When a single gas-phase pair of neutral Br and Rh atoms (collision: head-on, energy: CM frame, electronic state: lowest found) is calculated with scalar-relativistic LDA (remark: not checked against measurements), the minimum internuclear distance at a collision energy of 1 eV is 1.716 angstrom, the minimum internuclear distance at a collision energy of 3 eV is 1.660 angstrom, the minimum internuclear distance at a collision energy of 10 eV is 1.531 angstrom, the minimum internuclear distance at a collision energy of 30 eV is 1.350 angstrom, the minimum internuclear distance at a collision energy of 100 eV is 1.114 angstrom and the minimum internuclear distance at a collision energy of 300 eV is 0.889 angstrom.
When Cl on O's site in amorphous In-Zn oxide (In:Zn = 1:1) (at an O site originally bonded to In at 2.10 Å, In at 2.14 Å, In at 2.17 Å, In at 2.18 Å) is calculated with r2SCAN (remark: a learned potential made the glass; not checked against measurements; one site in one model; in a larger cell the conduction band may take its electrons; includes a lasting rearrangement of the glass), the transition level (+/−) below Ec is -1.46 eV.
We ran LDA on monoclinic (P21/c) HfO2 with Sn on 3.12% of the cation sites and uncompensated vacancies on 1.56% of the O sites (stress-free, one quasi-random Hf31SnO63 cell) (remark: not checked against measurements) and found that its average clamped static dielectric constant is 18.2, its average high-frequency dielectric constant ε∞ is 5.12, its smallest principal component of the clamped static dielectric tensor is 14.9, its intermediate principal clamped static permittivity ε^S is 19.0 and its ε_max^S (static, largest principal value) is 20.7.
When the gas-phase reaction AlMeF2 → AlF2 + Me is calculated with a collision-limit estimate on ωB97M(2)//PBE0-D3(BJ) (remark: not checked against measurements), the log10 of an upper bound on the high-pressure rate constant in s⁻¹ at 200 °C is -21.1, the log10 of an upper bound on the high-pressure rate constant in s⁻¹ at 300 °C is -14.3 and the log10 of an upper bound on the high-pressure rate constant in s⁻¹ at 400 °C is -9.5.
We ran LC-ωPBE-D3(BJ)/SMD//B3LYP-D4 on aqueous Si–O hydrolysis (cluster: Si(OH)F₂-OSiH₃, model for: SiO₂, reagent: H2O, assisting species: H₂SO₄) (3 extra explicit H2O, [preassociated etchant] = 1 M, associative mechanism) (remark: this method missed its lab check) and found that its effective activation Gibbs energy at 25 °C (maximum rise above the lowest preceding minimum, reactants included) is 56.5 kJ mol⁻¹ and its log10 of the pseudo-first-order Eyring rate constant per bond in s⁻¹ at 25 °C and 1 mol/L preassociated etchant is 2.9.
We ran ωB97M-V//ωB97X-D3(BJ) on the gas-phase dissociative electron attachment e⁻ + PhCF3 → Ph⁻ + CF3 (parent molecule: trifluoromethylbenzene) (remark: not checked against measurements) and found that its thermochemical threshold at 0 K is 3.68 eV.
When Y₃Ag₃Ga₈ [Immm, No. 71] (r2SCAN-optimized geometry with lattice parameters a < b < c) is calculated with LAK, the average carrier speed at the Fermi level is 5.96 ×10⁵ m/s.
When the precursor complex for gas-phase conversion of MoO₂Br₂ and HOSiH₂OSiH₂OH into MoO₂(OSiH₂OSiH₂OH)Br and HBr (singlet; second reactant: a molecular model of a pair of neighbouring silanols; surface modeled: silica) is calculated with r2SCAN-D4//ωB97X-D3(BJ) (remark: not checked against measurements), the enthalpy at 298 K with respect to the infinitely separated reactants is -57.3 kJ mol⁻¹.
When the reaction NH3* → NH2* + H* on Mo(110) precovered with 8.0 O per nm² (1.12 nm² cell) is calculated with harmonic transition-state theory on RPBE//rev-vdW-DF2 (remark: any barrier to entering the layer is left out), the base-10 logarithm of the reaction probability per incident gas molecule at 300 °C, if not blocked by the layer is -7.6.
When polar orthorhombic (Pca21) ZrO₂ with Al on 9.38% of the cation sites and V on 9.38% of the cation sites (zero external stress, one Zr₂₆Al₃V₃O₆₄ SQS supercell, one domain, index 1 for the long axis and 3 for the polar axis, pointing along P relative to fluorite) is calculated with r2SCAN+rVV10 (remark: not checked against measurements; the polar phase is strongly distorted), the stiffness matrix element C11 is 227 GPa, the stiffness matrix element C22 is 334 GPa, the stiffness matrix element C33 is 358 GPa, the stiffness matrix element C23 is 137 GPa, the stiffness matrix element C13 is 80 GPa and the stiffness matrix element C12 is 95 GPa.
When a single gas-phase pair of neutral S and Cs atoms (collision: head-on, energy: CM frame, electronic state: lowest found) is calculated with scalar-relativistic MP2 (remark: not checked against measurements), the minimum internuclear distance at a collision energy of 1000 eV is 0.587 angstrom.
We ran scalar-relativistic PBE0 on an isolated pair of neutral B and Os atoms (lowest electronic state found, relative to the separate atoms) (remark: not checked against measurements) and found that its interaction potential at an internuclear distance of 0.5 Å is 588.8 eV and its interaction potential at an internuclear distance of 0.6 Å is 328.2 eV.
When the complex formed by a La substitutional on Hf and an O vacancy defect in monoclinic hafnium(IV) oxide (charge 0, spin 1/2, on the O site with 3 Hf at a mean 2.08 Å, about C1 symmetry, nucleus: O with 3 Hf at 2.08 to 2.13 Å and 1 La at 3.13 Å, 2.13 Å from the atom with the most spin) is calculated with PBEsol on HSE06 geometries, the Fermi contact hyperfine coupling a_iso of ¹⁷O is -6.94 MHz, the uniaxial hyperfine constant b of the oxygen-17 nucleus (A∥ = a + 2b) is -1.78 MHz, the ¹⁷O quadrupole coupling constant is -1.21 MHz and the spin density integrated over the atom's Voronoi cell is 0.035 electrons.
When the nearest metal to an H on metal at interstitial H (charge -1) in amorphous In-Ga-Zn-O (In:Ga:Zn = 2:1:1) is calculated with LAK ΔSCF on r2SCAN geometries (remark: not checked against measurements; a learned potential made the glass; without the cell's charged background, about 0.2 eV higher per unit of positive charge; some sites include a lasting rearrangement of the glass; most sites probably have a lower form), the In 3d binding energy minus its mean value in the defect-free film (minimum over 10 In sites) is -0.54 eV, the In 3d core-level binding energy shift relative to the In average in the defect-free film (maximum over 10 sites where the atom is In) is 0.28 eV, the average In 3d BE shift for the 3 sites with 4 O and 1 H nearest neighbors (vs. the In mean in the defect-free film) is -0.32 eV, the average In 3d BE shift for the 6 sites with 5 O and 1 H nearest neighbors (vs. the In mean in the defect-free film) is -0.17 eV, the Zn 2p core-level shift (CLS) averaged over 10 Zn sites and referenced to the mean Zn binding energy in the defect-free film is -0.13 eV and the Zn 2p binding energy minus its mean value in the defect-free film (minimum over 10 Zn sites) is -0.57 eV.
When perovskite SrTiO3 with 2 Ca for Sr in 8 formula units (one quasi-random cell, stress-free, space group Pmm2) is calculated with DD-PBE0 on r2SCAN+rVV10 geometries (remark: not checked against measurements), the calculated electronic band gap is 3.6 eV.
When the reaction O-H* + Hf(MeCp)2Me(OMe) → O-Hf(MeCp)2Me* + MeOH (Hf(MeCp)2Me(OMe) = methoxo(methyl)bis(methylcyclopentadienyl)hafnium) on monoclinic ZrO₂(-111), hydroxylated (4.5 bridging OH per nm²) (lateral cell area: 1.33 nm²) is calculated with r2SCAN+rVV10 (remark: this method missed its lab check on barriers; a lower path may exist), the transition-state energy referenced to the reactants at infinite separation is -0.98 eV.
We ran r2SCAN+rVV10 on the reaction Mo(PhEt)2 → C16H19Mo* + H* (by C-H scission; Mo(PhEt)2 = bis(ethylbenzene)molybdenum) on Ru(0001) (clean surface) (lateral cell area: 1.01 nm²) (remark: crowded by its periodic images) and found that its Bader partial charge on the reacting Ru atom in the transition-state structure is 0.05 e, its Bader partial charge on the reacting C atom in the transition-state structure is -0.32 e and its Bader partial charge on the reacting H atom in the transition-state structure is -0.03 e.
We ran r2SCAN+rVV10 on tBuNH2 adsorbed on bare Cu(111) (not dissociated, surface concentration 1.14E14 cm-2) (remark: this method missed its lab check) and found that its E_slab+ads − E_slab − E_ads,free is -1.10 eV.
When the reaction Al(N(CH3)2)(hfac)* → Al(N(CH3)2)* + hfac* on Al-terminated θ-CuAl2(001) (hfac: hexafluoroacetylacetonate) is calculated with optB88-vdW//rev-vdW-DF2 (remark: this method puts whole depositions too far uphill; the surface itself rearranges), the reaction energy E_rxn, non-interacting separate adsorbates is 0.28 eV.
We ran PBE0-D3(BJ)//ωB97X-D3(BJ) on the gas-phase electron–SiHF₂Br collision process yielding the SiF₂Br⁺ fragment ion, a neutral H atom and 2 free electrons (remark: not checked against measurements) and found that its thermochemical threshold at 0 K is 12.34 eV.
When the gas-phase dissociative electron attachment e⁻ + HfCl2(OMe) → HfCl2⁻ + OCH3 is calculated with B2GP-PLYP-D3(BJ)//ωB97X-D3(BJ) (remark: not checked against measurements), the thermochemical threshold at 0 K is 4.02 eV.
When missing O atom near the interface of amorphous Al₂O₃ with amorphous InGaZn₄O₇ (1.4 Å into the amorphous InGaZn4O7 from interface 2, total charge 0, reaction: the O vacancy + H2 → 2 H on its cations) is calculated with r2SCAN+rVV10 (remark: one path at one site in one model; the reactants have a lower arrangement; not checked against measurements), the forward barrier height is 0.56 eV and the energy change of the reaction (products minus reactants) is -0.64 eV.
When a Si atom (bonded to 4 O at 1.53 to 1.70 Å; 1.5 Å from the defect's centre; 4.0 Å into the amorphous SiO2 from the interface) at an O dangling bond (backed by one Si) (charge -1; 5.5 Å into the amorphous SiO2 from the interface) in a stack of SiO2 on Si(001) under 1.5% biaxial tension is calculated with PBEsol ΔSCF on HSE06 geometries (remark: atoms' shifts narrowly missed their lab check; one small model of the interface; the frozen core made Si's shifts 12% too large in test molecules), the ΔBE (Si 2p, same atom, with defect minus without) is -2.56 eV, the Si 2p binding-energy shift excluding final-state screening, vs. the same atom with no defect is -2.46 eV and the final-state contribution to the Si 2p core-level shift relative to the same atom without the defect is -0.10 eV.
When STHs (O-O peroxide defect, q = +2) in a-In-Ga-O (In/Ga = 1/2) (on atoms up to a few Å from a valence-band-edge O atom initially bound to Ga (1.84 Å), Ga (1.87 Å) and Ga (1.89 Å)) is calculated with HSE06 (remark: a learned potential made the glass; not checked against measurements, and a related check on crystals missed; a single hole may be bound too weakly; one site in one model), the effective U parameter (correlation energy) is -1.00 eV.